DFT results

We ran DFT (PBE) on LiBeP in P4/nmm and found that its C33 is 114.3 GPa, its C44 is 41.81 GPa, its VRH Poisson's ratio is 0.222, its polycrystalline longitudinal elastic wave velocity vl is 7.766 km/s, its shear sound speed (polycrystalline) is 4.645 km/s and its Debye temperature ΘD from the average sound velocity is 651.0 K.
We ran DFT (PBE) on LaGe2TaO8 in I-4m2 and found that its C33 is 387.2 GPa, its C44 is 51.61 GPa, its VRH Poisson's ratio is 0.331, its polycrystalline longitudinal elastic wave velocity vl is 6.275 km/s, its shear sound speed (polycrystalline) is 3.154 km/s and its Debye temperature ΘD from the average sound velocity is 447.8 K.
When Cd₂SeTe in No. 156 is calculated with DFT (PBE), the C33 is 67.25 GPa, the C44 is 11.51 GPa, the VRH Poisson's ratio is 0.345, the polycrystalline longitudinal elastic wave velocity vl is 3.248 km/s, the shear sound speed (polycrystalline) is 1.579 km/s and the Debye temperature ΘD from the average sound velocity is 164.7 K.
We ran DFT (PBE) on AlInN2 in P4/nmm and found that its C33 is 256.6 GPa, its C44 is 85.15 GPa, its VRH Poisson's ratio is 0.279, its polycrystalline longitudinal elastic wave velocity vl is 6.856 km/s, its shear sound speed (polycrystalline) is 3.796 km/s and its Debye temperature ΘD from the average sound velocity is 566.4 K.